formula  space group  system  functional  remark  result
TiMoS3Se  P3m1  -0.5% uniaxial strain along [11-20]  r2SCAN+rVV10  doubtful: the average over energy may be far from the value at the Fermi level itself, and can even change the other way  average DOS within approximately ±0.2 eV of the Fermi level 0.110 states/eV per atom
MoWO6  -  2D slab, uniaxially strained by +1% along a shortest lattice vector  PBEsol+U  doubtful  EA 6.83 eV
Al4CuNi3  P4/mmm  -  PET-OMat-S (machine-learned potential)  -  average volume per atom 12.3 Å³ per atom
Pb2BiNbO6  I4/m  -  SevenNet-l3i5 (machine-learned potential)  -  average volume per atom 15.4 Å³ per atom